DFT results

- Ti in P6<sub>3</sub>/mmc, hexagonal, gold on the titanium sublattice at the γ<sub>us</sub> configuration for (10-10) slip by 1/3[-12-10]: r²SCAN (remark: this method probably overstates the magnetism) m_Au at the fault-plane nearest site 0.03 Bohr magnetons, m_Au away from the fault (bulk-like site) 0.00 Bohr magnetons